Simulation summary

formula  space group  system  expt.  theory  remark  E_form [eV per atom]
Mg2CdZn2S5  Imm2  -  -  r2SCAN  -  -1.22
Ga5AlBi6  Cm  -  -  PET-OMat-S (machine-learned potential)  -  0.06
B2 TiZn  -  initial space group: Pmma  -  MACE-MPA-0 (machine-learned potential)  -  -0.19
Sr2CaHf2O7  I4mm  -  -  vdW-DF-cx  doubtful: it includes the strain energy of another functional's geometry  -3.54
PdNi3Si2  P-3m1  -  -  PET-OMat-S (machine-learned potential)  -  -0.50
Hf2TiO6  P-3m1  -  -  PBE  doubtful: it includes the strain energy of another functional's geometry  -3.25
BaAl2RuO6  P21/m  -  -  PBEsol  -  -2.21
Fe15Co  Pm-3m  -  -  r2SCAN  doubtful: it includes the strain energy of another functional's geometry  -0.01
In4SeS3  Pm  -  -  LDA  -  -0.58
HfZrTi2O8  P2  -  -  PBEsol  -  -3.35
ferroelectric orthorhombic zirconium oxide  -  -  ZrO2 (baddeleyite, P21/c): formation enthalpy = -1100.6 kJ/mol (298 K)  PBEsol  -  -3.70
Zn4SSeTe2  P3m1  -  -  PET-OMat-S (machine-learned potential)  -  -0.57
PtCoB2  P21/m  -  -  PBEsol  -  -0.14
Ta2NbCN2  Cm  56% unlike-species pairs, Cm ordering  -  PBE  -  -0.89
Cs2AuBiBr6  P4/mmm  -  -  revPBE  doubtful: it includes the strain energy of another functional's geometry  -0.98
InAsOF5  C2/m  -  -  PBEsol  -  -2.00